Calculations on orthorhombic Sc₅PTe₄ (No. 71) with DFT (PBEsol) yield a volume per atom of 23.1 Å3/atom.

Calculations on Ga2Al2NP3 (P3m1) with PET-OMat-S (machine-learned potential) (remark: without LO-TO splitting) yield a highest phonon wavenumber at q = 0 (without LO–TO splitting) of 573 1/cm.